Simulation summary

crystal & symmetry & functional & E_form [eV atom⁻¹] \\
\hline
In7Cd15HgCu8BS32 & No. 1 & r²SCANh & -0.71 \\
Mn3In2Cl8 & P63mc & r²SCAN+rVV10 & -1.43 \\